First-principles data

CaHgTe2 (space group P-421m)
functional: r2SCAN+rVV10
volume: 31 Å³ per atom